compound; symmetry; system; method; remark; result
gas-phase dissociation GaH2(SiMe3) → GaH2 + SiMe3; -; -; CCSD(T)//ωB97X-D3(BJ); not checked against measurements; bond cleavage energy at 0 K 2.98 eV
atomic O on the Ru/Si-terminated CsCl-type RuSi(110) surface; -; the most weakly bound atom of an adsorbed layer of 5.5 O atoms/nm² (4 per cell), with the others left on the surface, most stable site; rev-vdW-DF2; the layer reconstructs the surface, and other reconstructions may be lower; "lowest of three vibrational eigenfrequencies with only the O atom free to move 344 cm-1; middle of three vibrational eigenfrequencies with only the O atom free to move 417 cm-1; frequency ν of the stiffest of the three localized O modes with the host held fixed 715 cm-1"
orthorhombic HfVP; Pnma, No. 62; r2SCAN-optimized geometry with lattice parameters b < a < c; HSE06; -; ballistic conductance per unit area across the (111) plane 0.272 ×10¹⁵ S/m²
MgCp2 adsorbed on hydroxylated bixbyite Y2O3(111), with 3.1 bridging OH per nm²; -; molecular adsorbate, areal density 0.52 nm⁻²; r²SCAN+rVV10; partly dissociated, with a bond stretched by over 18%; "net Bader charge of the adsorbate 0.00 e; E_vac(after adsorption) − E_vac(before adsorption) 0.56 eV"
vacancy-compensated Sc-doped Pca2₁ HfO2, Sc on 6.25% of cation sites and vacancies on 1.56% of O sites; -; (001) film, 0% epitaxial strain, one Hf30Sc2O63 SQS supercell; r²SCAN+rVV10; -; "cell volume divided by the number of cation sites 33.14 Å³; mean anion polar displacement (fluorite reference) 0.273 Å; mean of the two in-plane normal stresses (positive in tension) 0.1 GPa"
Ti(HCl)NCl3* formation from Ti(NH)Cl4* on N/Ti-terminated TiN(100); -; -; optB88-vdW//rev-vdW-DF2; "the same calculation in rev-vdW-DF2 missed its lab check; no saddle was found on the path"; energy barrier of the proposed pathway from the adsorbed reactant 1.43 eV
NiRhP; P4/nmm; r2SCAN structure; r2SCAN; -; average carrier speed at the Fermi level 6.51 ×10⁵ m/s
*MoF5 + *SiH3 → *MoF4 + *SiH3F on Si-terminated tetragonal-phase MoSi2(112); -; -; optB88-vdW//rev-vdW-DF2; this method puts whole depositions too far uphill; energy change of the surface reaction, each species adsorbed on its own 0.18 eV
reaction AlH(N(CH3)3)* → Al(N(CH3)3)* + H* on Al-terminated RuAl(100); -; -; rev-vdW-DF2; this method puts whole depositions too far uphill; energy change of the surface reaction, each species adsorbed on its own 0.48 eV
C2H6 adsorbed on Ru(0001); -; -; rev-vdW-DF2; -; "ΔE_ZPE,ads -0.02 eV; net Bader charge of the adsorbate -0.01 e; adsorption-induced work function shift Δφ for a surface area of 1.02 nm² per adsorbate -0.43 eV; maximum harmonic vibrational wavenumber of the adsorbate 3016 cm-1"
aqueous [AuBr4]⁻ ion; -; four-coordinate square planar, total spin 0; ωB97M-V/SMD//B3LYP-D4 with 12 explicit outer waters; -; total IAO charge of the explicit outer hydration shell -0.13 e
hexagonal ZrB2; P6/mmm, No. 191; structure type AlB2, shear plane (10-10), shear direction [-12-10], other σ_ij = 0; RPBE; not checked against measurements; shear strain (engineering) at peak stress 19.1 %
cobalt–zinc neutral-atom pair in isolation; -; for the lowest-energy unrestricted determinant found; scalar-relativistic r²SCAN; -; "total spin squared ⟨S²⟩ at an interatomic distance of 2 Å 3.80; total spin squared ⟨S²⟩ at an interatomic distance of 2.2 Å 3.80"
monoclinic V7Al45; C2/m, No. 12; -; optB88-vdW//rev-vdW-DF2; -; E_f -0.17 eV per atom
arsenic–barium neutral-atom pair in isolation; -; lowest-energy state found, zero impact parameter, as a function of c.m. collision energy; scalar-relativistic ωB97M-V; not checked against measurements; "r_min(E = 1 eV) 2.123 Å; r_min(E = 3 eV) 2.000 Å; r_min(E = 10 eV) 1.775 Å; r_min(E = 30 eV) 1.513 Å; r_min(E = 100 eV) 1.203 Å; r_min(E = 300 eV) 0.926 Å"
hydroxylated m-ZrO2(-111) with 4.5 bridging OH/nm²; -; "reaction [C4H10O3P]H* + MoO2Cl2 → [C4H10O3P]MoOCl2(OH)* at a full inhibitor layer of butylphosphonic acid (bound by BuPO3H2 + OH* → PC4H10O3* + H2O; 4.5 per nm²), less one molecule per cell,, in-plane cell area 1.33 nm², pressure of the gas 10 Pa"; transition-state theory on optB88-vdW//r²SCAN+rVV10; "not checked against measurements; a chelated product may be lower; an unconfirmed saddle; the product can fall back, so it assumes a further step that takes 1 s; the reference layer relaxed to a lower form; with estimated vibrations"; "log10(r_net / s⁻¹) per site at 250 °C, competing reactions neglected -12.2; log10(r_net / s⁻¹) per site at 400 °C, competing reactions neglected -12.8; log10(r_net / s⁻¹) per site at 550 °C, competing reactions neglected -13.1"